First-principles data

Task: estimate the GFN1-xTB (tight binding) result for Si2Ge3C (Imm2) (+1.5% shear strain between [010] and [100]) (remark: without LO-TO splitting).
Answer: highest-frequency Γ mode without LO–TO splitting 498 cm⁻¹

Q: What does v2-sregTM give for Sr10MgCd (I4/mmm) (in the unit cell of Ca10MgCd)?
A: The electronic density of states near the Fermi level (within about 0.4 eV) is 1.157 states/eV per atom.

Task: estimate the hybrid DFT (HSE06) result for TiPtGe (P-62m).
Answer: electronic density of states near the Fermi level (within about 0.2 eV) 0.380 states/eV per atom

Q: What does DFT-LDA give for K2AlInTe4 (I-42m)?
A: The formation energy from the elements is -0.8 eV atom⁻¹.

Task: estimate the hybrid DFT (HSE06) result for Au6AgPd (Cmmm).
Answer: theoretical band gap E_g 0.0 eV

Q: What does DFT (r2SCAN) give for ScCuAu3Sn (R3m)?
A: The ρ is 12.25 g/cm³, the average nearest-neighbor distance ⟨d_NN⟩ is 2.753 Å, the cell length a is 5.566 Å, the unit-cell edge length c is 12.40 Å, the mean nearest-neighbour (NN) distance of copper for a coordination number of 6 is 2.618 Å and the mean nearest-neighbour (NN) distance of gold for a coordination number of 6 is 2.728 Å.

Task: estimate the DFT (PBEsol) result for PdPt3Ag2Ga2 (I4mm).
Answer: longitudinal sound speed in the polycrystalline material 4.239 km s⁻¹, polycrystalline transverse sound velocity 2.009 km s⁻¹ and elastic Debye temperature θ_D 272.8 K

Task: estimate the hybrid DFT (HSE06) result for FeRh2In (P4/mmm) ([100] axis strained uniaxially by -4.5%).
Answer: electronic density of states near the Fermi level (within about 0.2 eV) 0.217 states/eV per atom, spin polarization P close to the Fermi level 24.17 %, largest on-site spin moment 3.733 Bohr magnetons, strain energy 22.22 meV per atom and uniaxial stress σ (positive in tension) -10.36 GPa

Q: What does r²SCAN+D3(BJ)-ATM give for Al2WO6 (P-31m) (biaxially strained by -2.4% in the (0001) plane)?
A: The strain energy is 17.67 meV per atom and the average in-plane stress (tensile positive) is -13.10 GPa.

Q: What does MACE-MPA-0 (machine-learned potential) give for In2AlNSb2 (I-4m2)?
A: The formation energy from the elements is 0.1 eV atom⁻¹.

Q: What does DFT (r2SCAN) give for Y2RuNi (P4/mmm)?
A: The electronic density of states near the Fermi level (within about 0.2 eV) is 0.438 states/eV per atom, the intraband plasma frequency ω_p (isotropic average) is 3.874 eV, the ω_p (basal plane) is 3.345 eV, the intraband plasma energy for polarisation parallel to the c axis is 4.760 eV, the (ρλ)_avg over directions is 19.04 10⁻¹⁶ Ω m² and the basal-plane ρλ is 25.52 10⁻¹⁶ Ω m².

Q: What does DFT (PBEsol) give for K4PtP2S8 (P-1)?
A: The elastic Debye temperature θ_D is 180.7 K.

Task: estimate the HSE12 result for Zr2Fe2Al (Immm) ([100] axis strained by +3%, remaining dimensions unchanged).
Answer: electronic density of states near the Fermi level (within about 0.2 eV) 0.404 states/eV per atom, strain energy 10.80 meV per atom and uniaxial stress σ (positive in tension) 7.228 GPa

Task: estimate the PET-OMat-S (machine-learned potential) result for L10 VPt (+4.5% equibiaxial strain in (100), other strain components zero) (remark: without LO-TO splitting).
Answer: highest-frequency Γ mode without LO–TO splitting 159 cm⁻¹

Q: What does DFT (PBEsol) give for K6H4IBr (C2/m)?
A: The lowest ω_opt(Γ) (< 0 if imaginary) is 42.27 cm⁻¹, the average high-frequency dielectric constant is 2.888 and the direction-averaged n(0) is 1.699.

Task: estimate the SCAN+rVV10 result for diphosphorus trisulfide (Pnma).
Answer: atomic volume 21 Å3/atom